Simulation summary

MS0 gives Nb2 O2 S6 Ti1 V1 [C2/m, no. 12] (remark: doubtful: it includes the strain energy of another functional's geometry) a formation energy referenced to the Cmmm phases of Nb$_{2}$TiVO$_{8}$ and Nb$_{2}$TiVS$_{8}$ of 28 meV atom⁻¹.
GAM gives Mn substituting for V in V3Co [Pm-3n] (1 in 24) an electronic density of states near the Fermi level (within about 0.4 eV) of 1.113 states/eV per atom, a degree of spin polarisation around E$_{F}$ of 3.98 %, a total spin magnetic moment of the cell of 2.698 μB and a largest atomic spin magnetic moment of 2.438 μB.
r2SCAN+D3(BJ) gives Sn substituting for Nb in Nb2O5 [P-1] (1 in 8) a total spin magnetic moment of the cell of 1 μB and a largest atomic spin magnetic moment of 0.806 μB.
DFT (r2SCAN) predicts that Nb3V3IrAu [R3] has a mass density of 10.90 g/cm^3, an average distance from each atom to its closest neighbor of 2.524 Å, a lattice constant a of 7.066 Å, a lattice constant c of 8.676 Å, a mean nearest-neighbour (NN) distance of vanadium for a coordination number of 14 of 2.899 Å and a mean nearest-neighbour (NN) distance of niobium for a coordination number of 14 of 2.913 Å.
DFT (r2SCAN) gives the (110) surface of MgNb2Ir3 [P4/mmm] (8.3 Å film) an average distance from each atom to its closest neighbor of 2.638 Å, a film thickness measured between the outermost atomic centers of 6.907 Å and a shortest interatomic distance of 2.531 Å.
hybrid DFT (HSE06) gives TiSbP3 [Pm] an electronic density of states near the Fermi level (within about 0.4 eV) of 0.363 states/eV per atom, a modulus of rigidity (Hill average) of 34.88 GPa, an E$_{Hill}$ of 93.03 GPa, a Γ-point frequency of the computational cell's topmost phonon branch of 367.6 cm-1, a VRH Poisson's ratio of 0.333 and an aggregate compressional wave velocity V$_{P}$ of 5.450 km s⁻¹.
PET-OMat-S (machine-learned potential) predicts that O12 V6 W1 [R$\bar{3}$, no. 148] has a mean atomic volume of 10.8 Å³/atom.
hybrid DFT (HSE06) predicts that Mg on the Ti site ($\mathrm{Mg_{Ti}}$) in Al2 C4 Ta5 Ti1 [P3m1, no. 156] (1-in-4 replacement) has a ΔE$_{sub}$ of 2.48 eV.